Calculated properties

Compound; System; Theory; Remark; Result
reaction of W(CH3)6 with Si2H6 to form W(SiH3)(CH3)5 and SiH3CH3 in the gas phase; -; transition-state theory with Eckart tunneling on ωB97M-V//ωB97X-D3(BJ); "not checked against measurements; part of the path wasn't followed, so the barrier may be higher"; "log10 of the reaction probability per collision (100 °C, high-pressure limit) -24.8; log10 of the reaction probability per collision (200 °C, high-pressure limit) -21.3; log10 of the reaction probability per collision (300 °C, high-pressure limit) -18.9; log10 of the reaction probability per collision (400 °C, high-pressure limit) -17.3"
wurtzite AlN; Li-S pair (LiAl–SN), charge +2, spin 3/2, about C3v symmetry, nucleus: Li with 4 N at 2.05 to 2.19 Å, 1 S at 2.30 Å and 3 Al at 2.58 Å, part of the defect, 2.05 Å from the atom with the most spin; HSE06 hybrid DFT; the ground state is unsure; "isotropic ⁷Li hyperfine coupling a 9.04 MHz; axial ⁷Li hyperfine coupling b (A∥ = a + 2b) -1.79 MHz; quadrupole coupling eQVzz/h of ⁷Li 0.03 MHz; net spin on the atom (in its Voronoi cell) 0.100 electrons; net s spin on the atom (in its PAW sphere) 0.003 electrons; net p spin on the atom (in its PAW sphere) 0.013 electrons"